HSE06 hybrid DFT gives F on O's site next to La on Hf's site in monoclinic HfO2 [P21/c] (charge +1, spin 1/2, on the O site with 3 Hf at a mean 2.08 Å, about C1 symmetry, nucleus: Hf with 7 O at 2.03 to 2.23 Å, 3.11 Å from the atom with the most spin) (remark: the isotropic part lacks core polarization) a ¹⁷⁷Hf HFC principal value Aii (lowest in magnitude) of -7.03 MHz, an intermediate-magnitude principal value of the ¹⁷⁷Hf hyperfine tensor of -7.17 MHz and a ¹⁷⁷Hf principal hyperfine coupling constant (largest in magnitude) of -8.11 MHz. r2SCAN on HSE06 geometries gives O on the As site neighboring Si on the As site in zinc blende gallium arsenide (charge -1, spin 1/2, about C1 symmetry, nucleus: Ga with 4 As at 2.45 to 2.46 Å, 4.05 Å from the atom with the most spin, the lower in isotropic coupling's size of 2 such) (remark: this charge is never the stable one) a Voronoi atomic spin population ρ of 0.025 electrons. DD-RSH-CAM gives As on the O site in rutile tin dioxide a shortest As–O separation, defect charge +7 of 1.76 Å and a displacement of As from the lattice site in charge state +7 of 2.23 Å. r2SCAN on r2SCAN+rVV10 geometries predicts that 2H-WSe2:Ti (P63/mmc, 12.5% W-site substitution, [Ti] = 2.0×10²¹ cm⁻³) (bulk layered structure, periodically repeated neutral impurities, r2SCAN+rVV10 lattice of the pure host, spin-orbit coupling not included) (remark: not checked against measurements; its carriers are neither clearly free nor bound) has a ΔEC on doping (host-core aligned) of 0.135 eV, an unfolded weight at the conduction band edge Ec of 93 % and a Ti character of the CBM of 5.3 %.